DFT results

GGA-PBEsol predicts that ordered Ge0.5Si0.5O2 (C2221) (+0.5% equibiaxial strain in (010)) has a lowest optical phonon at the zone centre (negative if imaginary) of 62.40 cm⁻¹, a mean electronic relative permittivity of 2.567 and a long-wavelength refractive index (mean over directions) of 1.602. HSE predicts that Mg2PbSnS4 (P2/m) has a formation energy of -0.9 eV per atom.